Computed values

PbSeSn4Te4 [I4mm]
functional: AM05
formation energy: -0.31 eV/atom

Br2Pb2Se [R-3m]
functional: GLLB-SC
mean electron effective mass: 0.33 m_e

Al4InP5 [R3m], at 4.5 GPa
functional: Hartree-Fock
remark: without LO-TO splitting
highest zone-center phonon frequency: 529 cm-1

SrCaBi2O6 [R3], -1.5% biaxial strain in the (10-10) plane
functional: DFT (PBEsol)
static dielectric constant: 20.5

LiVPtZn [F-43m]
functional: DFT (PBEsol)
lowest optical phonon at the zone centre (negative if imaginary): 192.9 cm⁻¹

S3Se3Sn2Zr [P3m1], -1% biaxial strain in the (0001) plane
functional: r2SCAN+D3(BJ)
remark: without LO-TO splitting
highest zone-center phonon frequency: 340 cm-1

RbK2TlBr4 [P2/m], +3.6% biaxial strain in the (001) plane, other dimensions held
functional: RS-DDH+SOC
calculated band gap: 5.81 eV

MoW [P2_1/m]
functional: PET-OMAD-S (machine-learned potential)
energy relative to the Cmmm structure: -0.53 meV/atom

AlLiRh2 [Fm-3m]
functional: hybrid DFT (HSE06)
remark: without LO-TO splitting
highest zone-center phonon frequency: 465 cm-1

Al2CoPt [Pmc2_1]
functional: DFT (r2SCAN)
electron-phonon coupling constant λ: 0.333
electrons' mean free path at 300 K: 7.092 nm

O4Sc2Zn [R3m]
functional: DFT (PBEsol)
static dielectric constant: 21.2

Al3AuSi2Zr3 [P-62m]
functional: DFT (PBEsol)
bulk modulus: 138 GPa

Na4Pt2S2TeSe [Cm]
functional: DFT (PBEsol)
density: 5.579 g/cm³
mean distance to the nearest neighbour: 2.600 Å
lattice constant a: 8.147 Å
lattice constant b: 8.918 Å
lattice constant c: 7.270 Å
β of the conventional cell: 122.0 °

Sc2InAlN4 [Cmmm]
functional: DD-r2SCANH
calculated band gap: 2.00 eV

Sn2PtS4Se2 [C2/m]
functional: PET-MAD-S 1.6+D3(BJ) (machine-learned potential)
remark: without LO-TO splitting
highest zone-center phonon frequency: 315 cm-1

Al2BGaN4 [R3m]
functional: optB86b-vdW
remark: doubtful: it includes the strain energy of another functional's geometry
formation energy: -1.05 eV/atom